Computed values

* CoSi (space group F-43m): TPSS (remark: doubtful: it includes the strain energy of another functional's geometry) energy relative to the P213 structure 1142 meV/atom
* RuSi (space group F-43m): PET-OMAD-S (machine-learned potential) energy relative to the P213 structure 1079 meV/atom
* NiSi (space group P63/mmc): SCAN (remark: doubtful: it includes the strain energy of another functional's geometry) energy relative to the P213 structure -1.18 meV/atom
* SiO2 (space group I41/amd): revPBE energy relative to the P213 structure 314.2 meV/atom
* PtAl (space group R-3m): MEAM (force field) energy relative to the P213 structure 32.01 meV/atom
* MgPt (space group Pm-3m): PET-OMat-S (machine-learned potential) energy relative to the P213 structure -119.7 meV/atom
* FeSi (space group P63/mmc), atoms initially in the NiAs-type arrangement: DFT-LDA (remark: doubtful: it includes the strain energy of another functional's geometry) energy relative to the P213 structure 194.0 meV/atom
* CoGe (space group F-43m): LAK (remark: doubtful: it includes the strain energy of another functional's geometry) energy relative to the P213 structure 682.7 meV/atom
* MnSi (space group F-43m): DFT (r2SCAN) (remark: doubtful: it includes the strain energy of another functional's geometry) energy relative to the P213 structure 1016 meV/atom